DFT results

When the reaction Rh(acac)(cod)* → Rh(CH3C(O)CHC(CH2)O)(cod)* + H* on Rh(111) precovered with 5.1 H per nm² (1.57 nm² cell, acac: acetylacetonate, cod: 1,5-cyclooctadiene) is calculated with rev-vdW-DF2 (remark: this method missed its lab check on clean surfaces' barriers; any barrier to entering the layer is left out), the energy of the transition state relative to the gas-phase reactant is -2.14 eV.
When the reaction SiCl2F2* → SiClF2* + Cl* on Si-terminated TaSi2(10-12) is calculated with RPBE//rev-vdW-DF2, the energy of the transition state relative to the gas-phase reactant is 1.11 eV.
When the reaction Ru(acac)2(CO)2* → Ru(acac)(CO)2* + acac* on Ru(0001) precovered with 1.3 acac per nm² (1.59 nm² cell, acac: acetylacetonate) is calculated with rev-vdW-DF2 (remark: this method missed its lab check on clean surfaces' barriers; the barrier may be too high, as the path starts above the reactants' lowest state; any barrier to entering the layer is left out; the saddle is mainly another motion than the bond's breaking), the energy of the transition state relative to the gas-phase reactant is -1.77 eV.
When the elementary step MoO2Cl2* → MoO2Cl* + Cl* on the Si termination of tetragonal MoSi2(112) at 7.3 nm⁻² O precoverage (simulation cell of 1.24 nm² in the surface plane) is calculated with r2SCAN+rVV10//rev-vdW-DF2 (remark: the same calculation in rev-vdW-DF2 missed its lab check on clean surfaces' barriers; the layer has a lower arrangement that the search missed; the surface itself rearranges; may include a further rebuilding of the surface), the energy of the transition state relative to the gas-phase reactant is -3.81 eV.
We ran RPBE//rev-vdW-DF2 on the reaction N2H4* → NH2NH* + H* on Mo(110) precovered with 1.7 (CH3)3CN per nm² (1.75 nm² cell) (remark: any barrier to entering the layer is left out) and found that its energy of the transition state relative to the gas-phase reactant is -0.13 eV.
When SiCl2I2* dissociation to SiCl2I* + I* on the CoSi(100) surface exposing both Co and Si is calculated with r2SCAN+rVV10//rev-vdW-DF2 (remark: the same calculation in rev-vdW-DF2 missed its lab check; the slab's lower magnetic state isn't used), the energy of the transition state relative to the gas-phase reactant is -1.38 eV.
When N2H4* → 2 NH2* on NH-precovered Ir(111) (7.8 NH/nm²) (simulation cell of 1.03 nm² in the surface plane) is calculated with optB88-vdW//rev-vdW-DF2 (remark: the same calculation in rev-vdW-DF2 missed its lab check on clean surfaces' barriers; the barrier may be too high, as the path starts above the reactants' lowest state; the layer rearranges into a higher form than its reference, and a lower one may exist; any barrier to entering the layer is left out), the energy of the transition state relative to the gas-phase reactant is -0.17 eV.
We ran optB88-vdW//rev-vdW-DF2 on the decomposition of adsorbed SiCl3N(C(CH3)(NCH3))(CH3) to adsorbed Me-amd and SiCl3 on Si-terminated IrSi(011) (lattice parameters b < a < c) (Me-amd: N,N'-dimethylacetamidinate) (remark: the same calculation in rev-vdW-DF2 missed its lab check; only an estimate, as no saddle converged) and found that its energy of the transition state relative to the gas-phase reactant is -0.90 eV.
When the reaction HiPr-amd* → iPr-amd* + H* on Al/Co-terminated CoAl(110) (HiPr-amd: N,N'-diisopropylacetamidine, iPr-amd: N,N'-diisopropylacetamidinate) is calculated with r2SCAN+rVV10//rev-vdW-DF2 (remark: the same calculation in rev-vdW-DF2 missed its lab check; the slab's lower magnetic state isn't used), the energy of the transition state relative to the gas-phase reactant is -1.28 eV.
When the decomposition of MoCl5* to MoCl4* + Cl* over silicon-terminated Mo3Si(110) with preadsorbed iodine (5.2 atoms/nm²) (simulation cell of 1.35 nm² in the surface plane) is calculated with rev-vdW-DF2 (remark: this method missed its lab check on clean surfaces' barriers; any barrier to entering the layer is left out), the energy of the transition state relative to the gas-phase reactant is -1.30 eV.
We ran rev-vdW-DF2 on the dissociation of SiCl3N(C(CH3)(NCH3))(CH3)* into Me-amd* and SiCl3* on Ni/Si-terminated NiSi(111) (Me-amd: N,N'-dimethylacetamidinate) (remark: this method missed its lab check; only an estimate, as no saddle converged) and found that its energy of the transition state relative to the gas-phase reactant is -0.55 eV.
We ran RPBE//rev-vdW-DF2 on the reaction TiCpCl3* → Ti(cyclo[CCHCHCHCH])Cl3* + H* on Si-terminated C49-TiSi2(021) (axes a < c < b) (remark: further bonds break past the saddle) and found that its energy of the transition state relative to the gas-phase reactant is 1.92 eV.
When AlHI2* dissociation to AlI2* + H* on the IrAl(110) surface exposing both Al and Ir is calculated with RPBE//rev-vdW-DF2, the energy of the transition state relative to the gas-phase reactant is -2.21 eV.
We ran r2SCAN+rVV10//rev-vdW-DF2 on the CH3OH* → CH3* + OH* step on the ScSi(010) slab with Sc and Si in its terminating layer (bulk axis order c < a < b) (remark: the same calculation in rev-vdW-DF2 missed its lab check) and found that its energy of the transition state relative to the gas-phase reactant is -0.18 eV.
When the reaction Co(acac)2* → Co(acac)* + acac* on Si-terminated CoSi2(111) (acac: acetylacetonate) is calculated with RPBE//rev-vdW-DF2 (remark: DFT didn't follow the whole path), the energy of the transition state relative to the gas-phase reactant is 1.03 eV.
When the reaction SiCl2I2* → SiClI2* + Cl* on Si-terminated tetragonal WSi2(112) is calculated with r2SCAN+rVV10//rev-vdW-DF2 (remark: the same calculation in rev-vdW-DF2 missed its lab check; further bonds break past the saddle), the energy of the transition state relative to the gas-phase reactant is -0.62 eV.